First-principles data

According to GGA-PBEsol, Rb2CdF4 (I4/mmm) (+1.6% biaxial strain in the (001) plane) has a lowest q = 0 optical phonon frequency ν_opt (minus sign if imaginary) of 32.61 cm⁻¹, a mean electronic dielectric constant ε∞ of 2.277, a n∞ (orientational average) of 1.509 and a birefringence Δn (ne − no) of -0.003.

At the r²SCAN level, Cs3Au2I (Immm) (-3% uniaxial strain along [001], other dimensions held) shows a lowest q = 0 optical phonon frequency ν_opt (minus sign if imaginary) of 23.35 cm⁻¹.

At the WC level, Mo₃Sb (No. 223) shows a lowest q = 0 optical phonon frequency ν_opt (minus sign if imaginary) of 99.43 cm⁻¹.

At the GGA-PBEsol level, FeSi-type RuGe (+2.25% biaxial strain in the (111) plane) shows a lowest q = 0 optical phonon frequency ν_opt (minus sign if imaginary) of 114.0 cm⁻¹.

According to GGA-PBEsol, MgZn₄O₅ (No. 139) (+1.5% biaxial strain in the (100) plane) has a lowest q = 0 optical phonon frequency ν_opt (minus sign if imaginary) of 88.01 cm⁻¹, a Tr(κL)/3 at 300 K of 7.601 W m-1 K-1, a κph(300 K) perpendicular to the c axis of 8.143 W m-1 K-1 and a κl,avg (300 K, no isotope scattering) of 7.668 W m-1 K-1.

At the PET-MAD-S 1.6 (machine-learned potential) level, stannite copper cadmium tin selenide (No. 121) (+3% uniaxial strain along [001]) shows a lowest q = 0 optical phonon frequency ν_opt (minus sign if imaginary) of 52.13 cm⁻¹.

At the MACE-MPA-0+D3(BJ) (machine-learned potential) level, As₄Se₃ (tetraarsenic triselenide) (No. 166) (at 6 GPa) shows a lowest q = 0 optical phonon frequency ν_opt (minus sign if imaginary) of 67.37 cm⁻¹.

According to LDA, ScBr3 (Pm-3m) has a lowest q = 0 optical phonon frequency ν_opt (minus sign if imaginary) of 44.37 cm⁻¹, a mean electronic dielectric constant ε∞ of 4.638, a n∞ (orientational average) of 2.154 and a birefringence Δn (ne − no) of 0.000.

At the r2SCAN+D4 level, SrMg₂TeO₆ (No. 148) (at 7.5 GPa) shows a lowest q = 0 optical phonon frequency ν_opt (minus sign if imaginary) of 102.4 cm⁻¹, a mean electronic dielectric constant ε∞ of 3.168, a n∞ (orientational average) of 1.780 and a birefringence Δn (ne − no) of 0.039.

According to r2SCAN+D3(BJ), cinnabar-type mercury selenide has a lowest q = 0 optical phonon frequency ν_opt (minus sign if imaginary) of 29.97 cm⁻¹.

According to MEAM (force field), Fe₅Ni (No. 123) (remark: not the ground state; doubtful: it relaxed to a cell whose proportions differ from the given one's by over 8%) has a lowest q = 0 optical phonon frequency ν_opt (minus sign if imaginary) of 94.39 cm⁻¹.

At the GGA-PBEsol level, Sc3Co2Ga (P4/mmm) shows a lowest q = 0 optical phonon frequency ν_opt (minus sign if imaginary) of 98.21 cm⁻¹.

At the r2SCAN+D3(BJ) level, SrZnAsI (No. 166) shows a lowest q = 0 optical phonon frequency ν_opt (minus sign if imaginary) of 27.93 cm⁻¹.

At the PET-OMat-S (machine-learned potential) level, KGeAs (P3m1) shows a lowest q = 0 optical phonon frequency ν_opt (minus sign if imaginary) of 85.02 cm⁻¹.

According to PET-MAD-S 1.6 (machine-learned potential), Li7P (Fm-3m) has a lowest q = 0 optical phonon frequency ν_opt (minus sign if imaginary) of 88.96 cm⁻¹.

At the GGA-PBEsol level, BeZnS₂ (No. 115) (at 1.5 GPa) shows a lowest q = 0 optical phonon frequency ν_opt (minus sign if imaginary) of 143.4 cm⁻¹, a Tr(κL)/3 at 300 K of 32.38 W m-1 K-1, a κph(300 K) perpendicular to the c axis of 36.29 W m-1 K-1, a lattice contribution to the c-axis thermal conductivity at 300 K of 24.57 W m-1 K-1 and a κl,avg (300 K, no isotope scattering) of 36.07 W m-1 K-1.

At the PET-OMat-S (machine-learned potential) level, TaV₃Mo₄ (No. 47) shows a lowest q = 0 optical phonon frequency ν_opt (minus sign if imaginary) of 91.43 cm⁻¹.

At the PET-OMat-S (machine-learned potential) level, Ga₃Al₃N₄As₂ (No. 156) shows a lowest q = 0 optical phonon frequency ν_opt (minus sign if imaginary) of 50.63 cm⁻¹.

According to HSE06, MoCo₂ (No. 63) has a lowest q = 0 optical phonon frequency ν_opt (minus sign if imaginary) of 119.9 cm⁻¹.

At the r²SCAN level, NaO (P63/mmc) shows a lowest q = 0 optical phonon frequency ν_opt (minus sign if imaginary) of 106.8 cm⁻¹, a mean electronic dielectric constant ε∞ of 2.467, a n∞ (orientational average) of 1.571 and a birefringence Δn (ne − no) of 0.189.

At the HSE06 level, NaBiSn₂O₆ (No. 146) shows a lowest q = 0 optical phonon frequency ν_opt (minus sign if imaginary) of 119.7 cm⁻¹.

At the GGA-PBEsol level, CsCuC2 (P42/mmc) (remark: doubtful: two programs disagree under PBEsol) shows a lowest q = 0 optical phonon frequency ν_opt (minus sign if imaginary) of 28.47 cm⁻¹.

At the PET-MAD-S 1.6 (machine-learned potential) level, Ti (P6/mmm) (+2.4% uniaxial strain along [1-100], other dimensions held) shows a lowest q = 0 optical phonon frequency ν_opt (minus sign if imaginary) of 142.5 cm⁻¹.

According to r²SCAN, ScNbS4 (C2/m) has a lowest q = 0 optical phonon frequency ν_opt (minus sign if imaginary) of -90.57 cm⁻¹.